Simulation summary

1. Al3 Pt2 (#164): r²SCAN + defect scattering theory (remark: not checked against measurements; spin-orbit coupling would change it) residual resistivity per at.% of excess Pt (dilute limit, with interstitial Pt as the compensating defect) 28.8 μΩ cm